Computed values

1. CaMnSiO$_5$ (C2/c): r2SCAN+U largest atomic moment 2.46 μB, magnetisation 0.00 T, lead of parallel spins over the best other order -24 meV per magnetic atom
2. CrF$_2$ (P2$_1$/c): r2SCAN+U net moment 1.33 μB per atom
3. LiMn$_2$FeO$_4$ (I$\bar{4}$2m): r2SCAN+U, by a search for non-collinear orders net moment with spins free to turn 2.66 μB per formula unit
4. CuMnO2 (C2/c): r2SCAN+U density 5.38 g/cm³, energy above competing phases 9 meV/atom [measured: CuMnO2 (crednerite, C2/m): density = 5.34 g/cm³]
5. CaSc$_2$Si$_2$ (Pnma): r²SCAN (remark: the magnetic order is undecided) largest atomic moment 0.05 μB, magnetisation 0.03 T, size of the spin polarisation at Fermi level 50 %
6. VTe2 (C2/m), double counting: fixed, kelvin: 600: PBEsol+DMFT at 600 K with a fixed double counting magnetic ions' share of the states at the poorer edge of the gap by DMFT, taken as 0 if there is no gap or a wide band sets it 0.00 %
7. Al$_2$Ti$_3$O$_5$ (C2/m): r2SCAN+U largest atomic moment 0.91 μB, magnetisation 0.00 T
8. AlNbIrTe$_5$ (P6$_3$mc): r2SCAN+rVV10 energy of formation -0.39 eV per atom
9. Tm$_2$CuO$_4$ (I4/mmm): r2SCAN+U bulk modulus 173 GPa
10. ThTi$_6$N$_2$ (P1): r²SCAN volume 15.5 Å³ per atom
11. AgCu$_2$AsO$_4$ (P$\bar{1}$): r2SCAN+rVV10 energy of formation -0.78 eV per atom
12. LiMg$_3$BiTe$_2$ (Pmn2$_1$): r2SCAN+rVV10 net moment 0.00 μB per atom